DFT results

RhFe2Se4 (C2/m); r2SCAN+rVV10; exfoliation energy per unit area 23.3 meV/Å²; exfoliation energy E_exf 72 meV atom⁻¹; exfoliation energy from a more stable stacking 24.7 meV/Å²; density of states D(EF) of the free-standing layer 0.45 per eV per atom; monolayer work function 5.06 eV